crystal  space group  system  theory  remark  result
Cd4 S1 Se1 Te2  P3m1  -  LDA  -  heat of formation -0.5 eV/atom
Ga3AlN2P2  Cm  +0.75% uniaxial strain along [010]  B1WC  -  theoretical minimum direct band gap 1.044 eV
C1 Ta1 Zr1  C2/m  -  PET-OMAD-S (machine-learned potential)  without LO-TO splitting  highest optical phonon frequency at Γ 643 cm⁻¹
N2 Sc1 Ti1  R-3m  -  HSE06  -  heat of formation -2.0 eV/atom
Pb4 S1 Se2 Te1  P2/m  -  SCAN  doubtful: it includes the strain energy of another functional's geometry  heat of formation -0.5 eV/atom
CaZrN2  R-3m  -  AM05  -  V/N 13 A^3/atom
Ag1 Ga7  Fm-3m  -  HSE06  -  theoretical E_gap 0.0 eV
Mo1 Ta4  R-3m  [11-20] axis strained uniaxially by +1.5%  GGA-PBEsol  -  softest optical mode frequency at q = 0 (negative if unstable) 124.2 cm⁻¹
ThTlInF6  P-6  +1.5% biaxial strain in the (0001) plane  r²SCAN  -  energy relative to the unstrained structure 2.290 meV atom⁻¹; average in-plane stress (tensile positive) 1.371 GPa
Ba1 Mg1 Pd2 Zn2  P-3m1  +0.5% (11-20) biaxial strain  PET-OMat-S (machine-learned potential)  without LO-TO splitting  highest optical phonon frequency at Γ 225 cm⁻¹
KNa3H2O2Cl2  Pm  -  MACE-MPA-0 (machine-learned potential)  -  polycrystalline transverse sound velocity 2.127 km/s; Debye temperature from elastic wave velocities 273.0 K
InB3PSb3  Pmm2  -  PET-OMat-S (machine-learned potential)  -  softest optical mode frequency at q = 0 (negative if unstable) 31.71 cm⁻¹